Formula & System & Theory & Remark & Result \\
\hline
oxygen vacancy in amorphous indium–zinc oxide (In:Zn atomic ratio 1:2) & 156-atom supercell, sample 3 & HSE06 + transition-state theory with r²SCAN prefactors & a learned potential made the glass; not checked against measurements & log10 D_eff [cm²/s] (T = 100 °C, EF = CBM, trapping at q = 0) -19.7; log10 D_eff [cm²/s] (T = 200 °C, EF = CBM, trapping at q = 0) -15.9; log10 D_eff [cm²/s] (T = 300 °C, EF = CBM, trapping at q = 0) -13.4; log10 D_eff [cm²/s] (T = 400 °C, EF = CBM, trapping at q = 0) -11.7 \\
a-In-Ga-O (In:Ga = 1:5) containing an H_i defect & 180-atom supercell, sample 8 & r²SCAN + transition-state theory & a learned potential made the glass; the activation energy is too high, to judge by measurements & log10 D_eff [cm²/s] (T = 100 °C, EF = CBM, trapping at q = -1) -18.6; log10 D_eff [cm²/s] (T = 200 °C, EF = CBM, trapping at q = -1) -14.9; log10 D_eff [cm²/s] (T = 300 °C, EF = CBM, trapping at q = -1) -12.4; log10 D_eff [cm²/s] (T = 400 °C, EF = CBM, trapping at q = -1) -10.8 \\
a-Ga-Zn-O (Ga:Zn = 5:1) containing an H_i defect & 174-atom supercell, sample 6 & DD-PBE0 + transition-state theory with r²SCAN prefactors & a learned potential made the glass; the activation energy is too high, to judge by measurements & common logarithm of the defect's diffusion coefficient in cm² s⁻¹, charge state +1, 100 °C -26.4; common logarithm of the defect's diffusion coefficient in cm² s⁻¹, charge state +1, 200 °C -20.8; common logarithm of the defect's diffusion coefficient in cm² s⁻¹, charge state +1, 300 °C -17.2; common logarithm of the defect's diffusion coefficient in cm² s⁻¹, charge state +1, 400 °C -14.6 \\
interstitial H in amorphous InGaZnO4 of low density (4.75 g/cm³) & 168-atom sample no. 2 & HISS + transition-state theory with r²SCAN prefactors & a learned potential made the glass; the activation energy is too high, to judge by measurements & log10 D_eff [cm²/s] (T = 100 °C, EF = CBM, trapping at q = -1) -25.4; log10 D_eff [cm²/s] (T = 200 °C, EF = CBM, trapping at q = -1) -20.4; log10 D_eff [cm²/s] (T = 300 °C, EF = CBM, trapping at q = -1) -17.1; log10 D_eff [cm²/s] (T = 400 °C, EF = CBM, trapping at q = -1) -14.8 \\
interstitial H in amorphous In-Ga-Zn oxide (In:Ga:Zn = 2:1:1) & 171-atom sample no. 3 & r²SCAN + transition-state theory & a learned potential made the glass; the activation energy is too high, to judge by measurements & common logarithm of the defect's diffusion coefficient in cm² s⁻¹, charge state +1, 100 °C -18.8; common logarithm of the defect's diffusion coefficient in cm² s⁻¹, charge state +1, 200 °C -15.0; common logarithm of the defect's diffusion coefficient in cm² s⁻¹, charge state +1, 300 °C -12.5; common logarithm of the defect's diffusion coefficient in cm² s⁻¹, charge state +1, 400 °C -10.8 \\
an O vacancy in amorphous In-Zn oxide (In:Zn = 1:5) & 150-atom sample no. 4 & r²SCAN + transition-state theory & a learned potential made the glass; not checked against measurements; the highest saddle's energy is only estimated & common logarithm of the defect's diffusion coefficient in cm² s⁻¹, charge state +2, 100 °C -16.4; common logarithm of the defect's diffusion coefficient in cm² s⁻¹, charge state +2, 200 °C -13.2; common logarithm of the defect's diffusion coefficient in cm² s⁻¹, charge state +2, 300 °C -11.2; common logarithm of the defect's diffusion coefficient in cm² s⁻¹, charge state +2, 400 °C -9.8 \\
O vacancy in amorphous In–Ga–Zn–O with a cation ratio In:Ga:Zn of 4:1:1 & mean over samples & r²SCAN + transition-state theory & a learned potential made the glass; not checked against measurements & log10 D_eff [cm²/s] (T = 100 °C, EF = CBM, trapping at q = 0) -18.6; log10 D_eff [cm²/s] (T = 200 °C, EF = CBM, trapping at q = 0) -15.0; log10 D_eff [cm²/s] (T = 300 °C, EF = CBM, trapping at q = 0) -12.6; log10 D_eff [cm²/s] (T = 400 °C, EF = CBM, trapping at q = 0) -11.0 \\
interstitial hydrogen in amorphous indium gallium zinc oxide (In:Ga:Zn = 1:4:1) & 174-atom supercell, sample 6 & r²SCAN + transition-state theory & a learned potential made the glass; the activation energy is too high, to judge by measurements & common logarithm of the defect's diffusion coefficient in cm² s⁻¹, charge state +1, 100 °C -20.5; common logarithm of the defect's diffusion coefficient in cm² s⁻¹, charge state +1, 200 °C -16.3; common logarithm of the defect's diffusion coefficient in cm² s⁻¹, charge state +1, 300 °C -13.6; common logarithm of the defect's diffusion coefficient in cm² s⁻¹, charge state +1, 400 °C -11.7 \\
oxygen vacancy in amorphous gallium–zinc oxide (Ga:Zn atomic ratio 1:2) & 156-atom supercell, sample 1 & HISS + transition-state theory with r²SCAN prefactors & a learned potential made the glass; not checked against measurements & log10 D_eff [cm²/s] (T = 100 °C, EF = CBM, trapping at q = 0) -31.9; log10 D_eff [cm²/s] (T = 200 °C, EF = CBM, trapping at q = 0) -25.2; log10 D_eff [cm²/s] (T = 300 °C, EF = CBM, trapping at q = 0) -20.9; log10 D_eff [cm²/s] (T = 400 °C, EF = CBM, trapping at q = 0) -17.8 \\
O vacancy in amorphous In–Ga–Zn–O with a cation ratio In:Ga:Zn of 3:1:1 & mean over samples & DD-PBE0 + transition-state theory with r²SCAN prefactors & a learned potential made the glass; not checked against measurements & common logarithm of the defect's diffusion coefficient in cm² s⁻¹, charge state +2, 100 °C -19.5; common logarithm of the defect's diffusion coefficient in cm² s⁻¹, charge state +2, 200 °C -15.6; common logarithm of the defect's diffusion coefficient in cm² s⁻¹, charge state +2, 300 °C -13.1; common logarithm of the defect's diffusion coefficient in cm² s⁻¹, charge state +2, 400 °C -11.4 \\
interstitial H in amorphous In-Ga oxide (In:Ga = 1:2) & 180-atom sample no. 1 & HISS + transition-state theory with r²SCAN prefactors & a learned potential made the glass; the activation energy is too high, to judge by measurements & common logarithm of the defect's diffusion coefficient in cm² s⁻¹, charge state +1, 100 °C -22.0; common logarithm of the defect's diffusion coefficient in cm² s⁻¹, charge state +1, 200 °C -17.6; common logarithm of the defect's diffusion coefficient in cm² s⁻¹, charge state +1, 300 °C -14.7; common logarithm of the defect's diffusion coefficient in cm² s⁻¹, charge state +1, 400 °C -12.7 \\
interstitial H in amorphous In-Ga oxide (In:Ga = 2:1) & 180-atom sample no. 6 & r²SCAN + transition-state theory & a learned potential made the glass; the activation energy is too high, to judge by measurements & common logarithm of the defect's diffusion coefficient in cm² s⁻¹, charge state +1, 100 °C -19.7; common logarithm of the defect's diffusion coefficient in cm² s⁻¹, charge state +1, 200 °C -15.8; common logarithm of the defect's diffusion coefficient in cm² s⁻¹, charge state +1, 300 °C -13.2; common logarithm of the defect's diffusion coefficient in cm² s⁻¹, charge state +1, 400 °C -11.4 \\
a-In-Zn-O (In:Zn = 5:1) containing an H_i defect & 174-atom supercell, sample 4 & HISS + transition-state theory with r²SCAN prefactors & a learned potential made the glass; the activation energy is too high, to judge by measurements & common logarithm of the defect's diffusion coefficient in cm² s⁻¹, charge state +1, 100 °C -21.8; common logarithm of the defect's diffusion coefficient in cm² s⁻¹, charge state +1, 200 °C -17.3; common logarithm of the defect's diffusion coefficient in cm² s⁻¹, charge state +1, 300 °C -14.4; common logarithm of the defect's diffusion coefficient in cm² s⁻¹, charge state +1, 400 °C -12.4 \\
an O vacancy in amorphous In-Ga-Zn oxide (In:Ga:Zn = 1:1:2) & 162-atom sample no. 7 & HISS + transition-state theory with r²SCAN prefactors & a learned potential made the glass; not checked against measurements; corrected for the glass's own relaxation & log10 D_eff [cm²/s] (T = 100 °C, EF = CBM, trapping at q = 0) -24.8; log10 D_eff [cm²/s] (T = 200 °C, EF = CBM, trapping at q = 0) -19.6; log10 D_eff [cm²/s] (T = 300 °C, EF = CBM, trapping at q = 0) -16.2; log10 D_eff [cm²/s] (T = 400 °C, EF = CBM, trapping at q = 0) -13.8 \\
V_O defect in amorphous Ga2O3 & 180-atom supercell, sample 1 & r²SCAN + transition-state theory & a learned potential made the glass; not checked against measurements & log10 D_eff [cm²/s] (T = 100 °C, EF = CBM, trapping at q = 0) -29.8; log10 D_eff [cm²/s] (T = 200 °C, EF = CBM, trapping at q = 0) -23.5; log10 D_eff [cm²/s] (T = 300 °C, EF = CBM, trapping at q = 0) -19.4; log10 D_eff [cm²/s] (T = 400 °C, EF = CBM, trapping at q = 0) -16.5 \\
oxygen vacancy in amorphous gallium–zinc oxide (Ga:Zn atomic ratio 2:1) & 168-atom supercell, sample 8 & DD-PBE0 + transition-state theory with r²SCAN prefactors & a learned potential made the glass; not checked against measurements; corrected for the glass's own relaxation & log10 D_eff [cm²/s] (T = 100 °C, EF = CBM, trapping at q = 0) -49.7; log10 D_eff [cm²/s] (T = 200 °C, EF = CBM, trapping at q = 0) -39.4; log10 D_eff [cm²/s] (T = 300 °C, EF = CBM, trapping at q = 0) -32.7; log10 D_eff [cm²/s] (T = 400 °C, EF = CBM, trapping at q = 0) -28.1 \\
interstitial H in amorphous In-Ga-Zn oxide (In:Ga:Zn = 1:2:1) & 171-atom sample no. 6 & r²SCAN + transition-state theory & a learned potential made the glass; the activation energy is too high, to judge by measurements & common logarithm of the defect's diffusion coefficient in cm² s⁻¹, charge state +1, 100 °C -17.8; common logarithm of the defect's diffusion coefficient in cm² s⁻¹, charge state +1, 200 °C -14.4; common logarithm of the defect's diffusion coefficient in cm² s⁻¹, charge state +1, 300 °C -12.2; common logarithm of the defect's diffusion coefficient in cm² s⁻¹, charge state +1, 400 °C -10.6 \\
an O vacancy in amorphous In-Zn oxide (In:Zn = 1:1) & 162-atom sample no. 2 & HISS + transition-state theory with r²SCAN prefactors & a learned potential made the glass; not checked against measurements; the highest saddle's energy is only estimated & common logarithm of the defect's diffusion coefficient in cm² s⁻¹, charge state +2, 100 °C -21.7; common logarithm of the defect's diffusion coefficient in cm² s⁻¹, charge state +2, 200 °C -17.7; common logarithm of the defect's diffusion coefficient in cm² s⁻¹, charge state +2, 300 °C -15.1; common logarithm of the defect's diffusion coefficient in cm² s⁻¹, charge state +2, 400 °C -13.2 \\
O vacancy in amorphous In–Ga–Zn–O with a cation ratio In:Ga:Zn of 4:2:3 & 168-atom supercell, sample 5 & HSE06 + transition-state theory with r²SCAN prefactors & a learned potential made the glass; not checked against measurements & common logarithm of the defect's diffusion coefficient in cm² s⁻¹, charge state +2, 100 °C -21.9; common logarithm of the defect's diffusion coefficient in cm² s⁻¹, charge state +2, 200 °C -17.5; common logarithm of the defect's diffusion coefficient in cm² s⁻¹, charge state +2, 300 °C -14.6; common logarithm of the defect's diffusion coefficient in cm² s⁻¹, charge state +2, 400 °C -12.6 \\
O vacancy in amorphous In–Ga–Zn–O with a cation ratio In:Ga:Zn of 5:1:3 & 168-atom supercell, sample 4 & DD-PBE0 + transition-state theory with r²SCAN prefactors & a learned potential made the glass; not checked against measurements; corrected for the glass's own relaxation & common logarithm of the defect's diffusion coefficient in cm² s⁻¹, charge state +2, 100 °C -24.6; common logarithm of the defect's diffusion coefficient in cm² s⁻¹, charge state +2, 200 °C -19.6; common logarithm of the defect's diffusion coefficient in cm² s⁻¹, charge state +2, 300 °C -16.4; common logarithm of the defect's diffusion coefficient in cm² s⁻¹, charge state +2, 400 °C -14.2 \\
interstitial hydrogen in amorphous indium gallium zinc oxide (In:Ga:Zn = 1:3:2) & mean over samples & HISS + transition-state theory with r²SCAN prefactors & a learned potential made the glass; the activation energy is too high, to judge by measurements & log10 D_eff [cm²/s] (T = 100 °C, EF = CBM, trapping at q = -1) -21.3; log10 D_eff [cm²/s] (T = 200 °C, EF = CBM, trapping at q = -1) -17.1; log10 D_eff [cm²/s] (T = 300 °C, EF = CBM, trapping at q = -1) -14.3; log10 D_eff [cm²/s] (T = 400 °C, EF = CBM, trapping at q = -1) -12.4 \\
O vacancy in amorphous In–Ga–Zn–O with a cation ratio In:Ga:Zn of 3:1:2 & 168-atom supercell, sample 6 & HISS + transition-state theory with r²SCAN prefactors & a learned potential made the glass; not checked against measurements; the highest saddle's energy is only estimated; corrected for the glass's own relaxation; a lower path may be missing & common logarithm of the defect's diffusion coefficient in cm² s⁻¹, charge state +2, 100 °C -22.6; common logarithm of the defect's diffusion coefficient in cm² s⁻¹, charge state +2, 200 °C -18.2; common logarithm of the defect's diffusion coefficient in cm² s⁻¹, charge state +2, 300 °C -15.2; common logarithm of the defect's diffusion coefficient in cm² s⁻¹, charge state +2, 400 °C -13.2 \\
a-In-Ga-O (In:Ga = 1:1) containing an H_i defect & 180-atom supercell, sample 8 & DD-PBE0 + transition-state theory with r²SCAN prefactors & a learned potential made the glass; the activation energy is too high, to judge by measurements & common logarithm of the defect's diffusion coefficient in cm² s⁻¹, charge state +1, 100 °C -21.8; common logarithm of the defect's diffusion coefficient in cm² s⁻¹, charge state +1, 200 °C -17.3; common logarithm of the defect's diffusion coefficient in cm² s⁻¹, charge state +1, 300 °C -14.4; common logarithm of the defect's diffusion coefficient in cm² s⁻¹, charge state +1, 400 °C -12.3 \\
a-Ga-Zn-O (Ga:Zn = 1:5) containing an H_i defect & mean over samples & HISS + transition-state theory with r²SCAN prefactors & a learned potential made the glass; the activation energy is too high, to judge by measurements & common logarithm of the defect's diffusion coefficient in cm² s⁻¹, charge state +1, 100 °C -19.3; common logarithm of the defect's diffusion coefficient in cm² s⁻¹, charge state +1, 200 °C -15.4; common logarithm of the defect's diffusion coefficient in cm² s⁻¹, charge state +1, 300 °C -12.9; common logarithm of the defect's diffusion coefficient in cm² s⁻¹, charge state +1, 400 °C -11.2 \\